Simulation summary

- La3Y2Hf5N10 (C2/m): DFT (r2SCAN) modulus of elasticity in shear 137 GPa, tensile modulus 336 GPa
- tetragonal BaZn3O4 (#121): hybrid DFT (HSE06) computed Eg (direct) 2.82 eV, computed band gap with SOC 2.67 eV
- orthorhombic GaF (#57): DFT (r2SCAN) crystal density 4.28 g cm⁻³, cohesive energy (E_coh) 3.48 eV per atom
- BaGeF6 (R-3m): r²SCAN+rVV10 hole self-trapping energy 1.28 eV, STH level depth 3.44 eV, hole polaron migration barrier 0.05 eV